Computed values

Compound  Space group  Functional  Remark  Result
tetragonal Sr-Ag-Zn compound SrAgZn  P4/nmm, #129  r2SCAN meta-GGA  -  product of resistivity and electron mean free path along the c direction 36.87 10⁻¹⁶ Ω m²
SrIrRhSe6  P312  DFT (PBEsol)  -  elastic stiffness constant C33 83.01 GPa; elastic stiffness constant C44 21.45 GPa; Voigt-Reuss-Hill Poisson ratio ν_VRH 0.371; polycrystalline longitudinal elastic wave velocity vl 3.889 km/s; polycrystalline transverse sound velocity 1.764 km/s; Debye temperature ΘD from the average sound velocity 208.2 K
rhombohedral ZnGa4As4S  R3m, #160  r2SCAN meta-GGA  -  min. optical phonon freq. at Γ (imag. as negative) 44.99 cm-1; mean phonon thermal conductivity κph at a temperature of 300 K 20.10 W/(m·K); κL perpendicular to c at 300 K 21.78 W/(m·K); average lattice thermal conductivity of the isotopically pure crystal at 300 K 20.52 W/(m·K)
trigonal PbCdSTe  P3m1, #156  DFT (PBEsol)  doubtful  average ε∞ 8.916; zero-frequency electronic refractive index (directional average) 2.986